formula & system & functional & remark & net growth per cycle (GPC) of W at 400 °C [atoms/nm²] \\
\hline
W growth on W(110) by thermal ALD, half-cycle A: WOF$_{4}$, half-cycle B: H$_{2}$ & doses: 10 Pa for 2 s then 100 Pa for 10 s, with 5 s purges & a mean-field microkinetic model on RPBE//rev-vdW-DF2 (worse than guessing on published processes) & this model missed its lab check; saturation is unsure, as dense layers rebuild the surface; etching; that may be false, as this functional puts deposition too far uphill; etching may be this functional's error & -0.22 \\